Task: estimate the r2SCAN meta-GGA result for sodium gold hydride (Na3AuH4) in Pmn2_1, orthorhombic.
Answer: computed minimum vertical band gap in the presence of SOC 2.22 eV

Task: estimate the r2SCAN+rVV10 result for PbAg2SeS in I4cm, tetragonal.
Answer: computed minimum vertical band gap in the presence of SOC 0.29 eV

Q: What does r2SCAN meta-GGA give for Cs2KIF8 in I-4m2?
A: The computed minimum vertical band gap in the presence of SOC is 4.09 eV.

Q: What does r2SCAN+rVV10 give for lithium copper iodide (Li4CuI5) in R3m, rhombohedral?
A: The computed minimum vertical band gap in the presence of SOC is 2.26 eV.

Q: What does r2SCAN+rVV10 give for C15H19AuClN3O in P2_1, monoclinic?
A: The computed minimum vertical band gap in the presence of SOC is 4.14 eV.

Q: What does r2SCAN+rVV10 give for RbTl2AuO2 in Pnnm?
A: The computed minimum vertical band gap in the presence of SOC is 0.69 eV.

Task: estimate the r2SCAN+rVV10 result for cadmium hafnium chloride (CdHfCl6) in P-31c, trigonal.
Answer: computed minimum vertical band gap in the presence of SOC 4.15 eV

Task: estimate the r2SCAN meta-GGA result for Bi3TlO4Br2 in Amm2, orthorhombic.
Answer: computed minimum vertical band gap in the presence of SOC 2.14 eV

Q: What does r2SCAN+rVV10 give for Sr5Sb3Br in P63/mcm?
A: The computed minimum vertical band gap in the presence of SOC is 0.51 eV.

Q: What does r2SCAN+rVV10 give for LiCaSbCl6 in P-31c?
A: The computed minimum vertical band gap in the presence of SOC is 3.11 eV.

Q: What does r2SCAN+rVV10 give for barium bismuth selenide (BaBiSe3) in C2/m, monoclinic?
A: The computed minimum vertical band gap in the presence of SOC is 0.92 eV.

Q: What does r2SCAN meta-GGA give for barium strontium bismuth oxide (BaSr3Bi4O12) in P1, triclinic?
A: The computed minimum vertical band gap in the presence of SOC is 1.33 eV.

Q: What does r2SCAN+rVV10 give for HfHg3Te2F6 in P-3m1, trigonal?
A: The computed minimum vertical band gap in the presence of SOC is 2.88 eV.

Q: What does r2SCAN+rVV10 give for PdTe2Se4I2 in P-1, triclinic?
A: The computed minimum vertical band gap in the presence of SOC is 0.98 eV.

Task: estimate the r2SCAN meta-GGA result for barium calcium uranium oxide (Ba2CaUO6) in C2/m, monoclinic.
Answer: computed minimum vertical band gap in the presence of SOC 2.15 eV

Q: What does r2SCAN+rVV10 give for mercury gallium chloride (HgGaCl3) in P2_1, monoclinic?
A: The computed minimum vertical band gap in the presence of SOC is 3.10 eV.

Q: What does r2SCAN+rVV10 give for AlBa2SbTe5 in Cmc2_1, orthorhombic?
A: The computed minimum vertical band gap in the presence of SOC is 1.37 eV.

Q: What does r2SCAN meta-GGA give for BaAg2SnS4 in I222?
A: The computed minimum vertical band gap in the presence of SOC is 1.30 eV.

Task: estimate the r2SCAN meta-GGA result for lithium hafnium sulfide (Li2HfS3) in C2/c, monoclinic.
Answer: computed minimum vertical band gap in the presence of SOC 1.81 eV

Q: What does r2SCAN meta-GGA give for lead aluminum titanium oxide (PbAl2Ti2O8) in P-3, trigonal?
A: The computed minimum vertical band gap in the presence of SOC is 4.39 eV.

Task: estimate the r2SCAN meta-GGA result for K2SnO6H6 in R-3, rhombohedral.
Answer: computed minimum vertical band gap in the presence of SOC 4.61 eV

Q: What does r2SCAN meta-GGA give for calcium zinc tin oxide (Ca2ZnSnO5) in Cmc2_1, orthorhombic?
A: The computed minimum vertical band gap in the presence of SOC is 2.60 eV.

Task: estimate the r2SCAN meta-GGA result for K3Sr2PaO6 in C2/m.
Answer: computed minimum vertical band gap in the presence of SOC 3.70 eV

Task: estimate the r2SCAN+rVV10 result for cadmium iodide (CdI3) in C2, monoclinic.
Answer: computed minimum vertical band gap in the presence of SOC 1.90 eV